When a Pd5Se(010) slab (C2/m, #12) (10.8 Å film) is calculated with SevenNet-0 (machine-learned potential), the surface energy γ is 0.83 J m-2.